DFT results

With HISS, we obtain for B on Si's site next to Se on Si's site in diamond cubic Si in Fd-3m (net spin 0 μB at charge +1 and 1 μB at charge 0) (remark: such values missed their lab check) a vertical photoluminescence energy for electron capture at charge +1 of 0.22 eV, a vertical photoionisation energy for electron release from charge state 0 of 0.28 eV, a vertical optical emission energy, defect to valence band, charge 0 before capture of 1.14 eV and an optical ionization energy (vertical) for hole detrapping from charge +1 of 1.20 eV.

Calculations on S on O's site next to a vacancy of O in monoclinic HfO2 in P21/c (on the O site with 3 Hf neighbours at a mean 2.08 Å and the O site with 3 Hf neighbours at a mean 2.08 Å, net spin 1 μB at charge +3 and 0 μB at charge +2, in a metastable form at charge +2) with HISS (remark: it has rearranged away from the named sites; one charge is never the lowest (negative U); the host also self-traps holes; such values missed their lab check) yield a vertical optical emission energy, defect to valence band, charge +2 before capture of 0.46 eV and an optical ionization energy (vertical) for hole detrapping from charge +3 of 2.98 eV.

With HSE, we obtain for a C interstitial defect (C(i)) in m-ZrO2 (spin-polarized, total moment 1 μB at charge state -1 and 0 μB at charge state -2, not the lowest-energy structure but a metastable one at charge state -2) (remark: one charge is never the lowest (negative U); the host also self-traps holes; such energies were too low in their lab check) a vertical optical emission energy, defect to valence band, charge -2 before capture of 2.51 eV and an optical ionization energy (vertical) for hole detrapping from charge -1 of 4.85 eV.

With HSE, we obtain for Ir on Al's site in wurtzite AlN in P63mc (net spin 1 μB at charge +1 and 2 μB at charge 0) (remark: such energies were too low in their lab check) a vertical photoluminescence energy for electron capture at charge +1 of 2.57 eV, a vertical photoionisation energy for electron release from charge state 0 of 4.00 eV, a vertical optical emission energy, defect to valence band, charge 0 before capture of 1.59 eV and an optical ionization energy (vertical) for hole detrapping from charge +1 of 3.03 eV.

Calculations on Ti on Hf's site in HfZrO4 in Pc (net spin 2 μB at charge +2 and 1 μB at charge +1) with DD-r2SCAN (remark: the same atoms are lower as another defect; such values missed their lab check) yield a vertical photoluminescence energy for electron capture at charge +2 of 4.14 eV.

With DD-r2SCAN, we obtain for a Fe interstitial defect (Fe(i)) in corundum (Al2O3) (spin magnetic moments of 2 and 1 μB in charge states +4 and +3, respectively) (remark: an unsure charge correction; such values missed their lab check) a vertical photoluminescence energy for electron capture at charge +4 of 8.12 eV and an optical ionization energy (vertical) for hole detrapping from charge +4 of 2.03 eV.

With r²SCAN, we obtain for the H–N complex (H(i)–N(O)) in bixbyite In2O3 in Ia-3, No. 206 (spin-polarized, total moment 1 μB at charge state +1 and 0 μB at charge state 0, not the lowest-energy structure but a metastable one at charge state +1) (remark: one charge is never the lowest (negative U); such energies were too low in their lab check) a vertical photoluminescence energy for electron capture at charge +1 of 0.68 eV.